wurtzite AlN in P63mc, C on N's site, net spin 1 μB at charge 0 and 0 μB at charge -1 by HISS (remark: this level is far from its measurements; this method missed its lab check) => (0/-) acceptor level above the valence band 2.16 eV, (0/-) acceptor level below the conduction band 4.45 eV
gas-phase reaction HF + SiCl(OSiH3)3 → HCl + SiF(OSiH3)3, second reactant: a molecular model of a chloride; surface modeled: silica by ωB97M-V//ωB97X-D3(BJ) (remark: not checked against measurements) => reaction enthalpy ΔHr (298 K) -52.6 kJ mol⁻¹, Gibbs free energy of reaction at 100 °C and 1 bar -47.0 kJ mol⁻¹, Gibbs free energy of reaction at 200 °C and 1 bar -45.9 kJ mol⁻¹, Gibbs free energy of reaction at 300 °C and 1 bar -44.9 kJ mol⁻¹, Gibbs free energy of reaction at 400 °C and 1 bar -44.0 kJ mol⁻¹
WO2Cl2* → WOCl2* + O* on W(110) by RPBE//rev-vdW-DF2 (remark: the saddle has no imaginary mode on a rigid slab; it probably has a faster way to split; further bonds break past the saddle) => apparent activation energy relative to the gas-phase reactant -2.17 eV
HI adsorbed on bare Si(100), with buckled dimers (p(2×2)), coverage 0.85 per nm², intact by r2SCAN+rVV10 (remark: at best metastable, as a reacted form is lower in r2SCAN+rVV10) => minimum non-bonding separation of adsorbate I from surface Si 3.43 Å, maximum change in I–H bond length upon adsorption 0.022 Å
a-InGaZnO4 obtained at a quenching rate of 270 K ps⁻¹, O atom (bonded to 1 Ga and 3 Zn at 1.91 to 2.12 Å), defect-free, quenched sample 2 by HSE06 on r2SCAN geometries (remark: such values missed their lab check; a learned potential made the glass) => ¹⁷O quadrupolar coupling constant C_Q 3.00 MHz
ZrO2:Ni (Pca2₁, 3.12% cation-site substitution, 1.56% of O sites vacant for charge balance), stress-free, one quasi-random Zr31NiO63 cell by r2SCAN+rVV10 => ECN of Ni 4.8, average length of bonds to Ni 2.037 Å, ECN of Zr 6.6, average length of bonds to Zr 2.142 Å, ECN of O 3.4, average length of bonds to O 2.139 Å
deposition of TaSi2(s) from TaF5(g) and 13/2 SiH2I2(g), releasing 5/4 SiF4(g), 13/4 SiI4(g) and 13/2 H2(g) by rev-vdW-DF2 (remark: this method missed its lab check, putting depositions too far uphill) => electronic energy change of the reaction, ΔE -2.89 eV, Gibbs reaction energy at 200 °C, all gases at 1 bar each -4.02 eV, Gibbs reaction energy at 300 °C, all gases at 1 bar each -4.21 eV, Gibbs reaction energy at 400 °C, all gases at 1 bar each -4.43 eV
ordered Hf0.5Zr0.5O2 in Pc, No. 7, chromium replacing hafnium (Cr_Hf), an ordered alloy, in its lowest form at each charge by DFT-r2SCAN (remark: not checked against measurements) => (-/2-) double acceptor level above the valence band 3.75 eV, pressure coefficient of ε(-1/-2) − EV 23 meV/GPa, pressure coefficient of the depth of the (-1/-2) charge transition level below the conduction band edge -10 meV/GPa
reaction SnF4(CO)(g) → SnF3(CO)(g) + F(g) by B2GP-PLYP-D3(BJ)//ωB97X-D3(BJ) (remark: not checked against measurements) => energy required to break the bond at T = 0 K 4.63 eV
HfCl3⁺ + Cl dissociation pathway of isolated HfCl4⁺ by ωB97M-V//ωB97X-D3(BJ) (remark: not checked against measurements) => energy of dissociation at 0 K 1.59 eV
the reaction Ni(tmeda)* → Ni* + tmeda* on δ-Ni2Si(100), tmeda: tetramethylethylenediamine by non-spin-polarized r2SCAN+rVV10//rev-vdW-DF2 in VASP (remark: the same calculation in rev-vdW-DF2 missed its lab check; these minima needn't be the lowest) => forward energy barrier measured from the nearest reactant-side minimum along the reaction path 1.016 eV, reverse reaction barrier, Eb,rev, from the minimum reached by downhill relaxation from the TS to the product side 0.895 eV
GaN, nickel replacing gallium (Ni_Ga), charge -1, spin 1, about C1 symmetry, nucleus: Ga with 4 N at 1.90 to 1.96 Å, 3.15 Å from the atom with the most spin by r2SCAN on HSE06 geometries => e²qQ/h for ⁶⁹Ga -11.6 MHz, Voronoi spin population of the atom 0.004 electrons